MoP in P-6m2, Rh replacing Mo (Rh_Mo) | r2SCAN | net Bader charge of rhodium: -0.06 e | μ(Rh): 0.22 Bohr magnetons | Ω_rel: 0.1 Å^3 | minimum Rh-P distance: 2.47 Å | minimum Rh-Mo distance: 3.15 Å
Cu in Fm-3m, Rh migration by the vacancy mechanism, on Cu's site, paired with a vacancy of Cu | r2SCAN | q_Bader(Rh) at the transition state: -0.27 e | local magnetic moment on Rh in the transition state: 0 Bohr magnetons | relaxation volume at the saddle point: 0.0 Å^3 | shortest Rh–Cu separation in the transition-state geometry: 2.41 Å
TiSi2 in Cmcm, vacancy-assisted Rh migration, on the Ti site, paired with a V_Ti, axes a < c < b | r2SCAN | net atomic charge of Rh from Bader analysis, lowest-energy state: -1.02 e | local magnetic moment on Rh in the most stable configuration: 0 Bohr magnetons | relaxation volume Ω_rel of the lowest-energy state: -3.1 Å^3 | closest Rh-Si contact in the lowest-energy structure: 2.38 Å
clean Rh(111) surface, surface Rh atom (bonded to 9 Rh, and to W of the adsorbate; 0.2 Å above the adsorbate-free surface's top heavy atom) beside the adsorbed product of the step WF6 → WF5* + F*, 1.01 nm⁻² coverage | r2SCAN on r2SCAN+rVV10 geometries (remark: the product may have lower forms) | Bader atomic charge q(Rh) in the electronic ground state: -0.32 e | net Bader charge of the core-ionized rhodium atom, core-hole charge included: -0.41 e
interstitial Rh in amorphous As2Se3, charge state q = +2, lowest-energy site per supercell, averaged over supercells | r2SCAN (remark: a learned potential made the glass; the guest binds to a flaw of the glass in some cells; charge or spin leaves the guest in some cells) | Q_B(Rh): 0.17 e | net spin moment: 1 Bohr magnetons
interstitial Rh in amorphous La2O3, charge state q = 0, lowest-energy site per supercell, averaged over supercells | r2SCAN (remark: a learned potential made the glass; an electronic state is unsure) | Q_B(Rh): 0.02 e | net spin moment: 1 Bohr magnetons
Ta in Im-3m, Rh at an interstitial site (Rh_i) | r2SCAN | net Bader charge of rhodium: -1.60 e | μ(Rh): 0 Bohr magnetons | Ω_rel: 22.6 Å^3 | minimum Rh-Ta distance: 2.30 Å
TiC in Fm-3m, Rh migration by the interstitial mechanism | r2SCAN | net atomic charge of Rh from Bader analysis, lowest-energy state: -0.60 e | local magnetic moment on Rh in the most stable configuration: 0 Bohr magnetons | relaxation volume Ω_rel of the lowest-energy state: 20.1 Å^3 | closest Rh-C contact in the lowest-energy structure: 2.04 Å | closest Rh-Ti contact in the lowest-energy structure: 2.28 Å